We ran PBEsol on hexagonal BaCaSbH in P6₃mc (remark: without LO-TO splitting) and found that its ω_max(Γ) is 898 1/cm.

When trigonal ordered Hf₀.₂₅Zr₀.₇₅S₀.₂₅Te₁.₇₅ in P3m1 (+1.6% biaxial strain in the (0001) plane) is calculated with r²SCAN+D3(BJ), the volume is 30 Å^3/atom.

When tetragonal sodium lanthanum titanate in P4/mmm (at 5 GPa) is calculated with PBEsol, the volume is 11 Å^3/atom.

When tetragonal zirconia (+0.75% shear strain between [100] and [001]) is calculated with HSE06, the calculated energy band gap is 5.7 eV. Measurements on unstrained ZrO2 (tetragonal, P42/nmc) find a band gap of 5.8 eV.